{"formula": "bare Cu2O(111)", "case": "Cl atom (in C3H7Cl2Si; bonded to Si) of reacted Si(nPr)Cl3 (split into C3H7Cl2Si (on Cu and O) and Cl (on Cu)), coverage 0.81 per nm²", "xc": "PBEsol ΔSCF on r²SCAN+rVV10 geometries", "remark": "not checked against measurements; another termination may be more stable; the surface is metastable, as it has a lower form; includes a rearrangement of the slab; other products may be lower", "Cl 2p3/2 BE shift relative to Cl bonded to Si in gaseous Si(n-Pr)Cl3 [eV]": -0.85}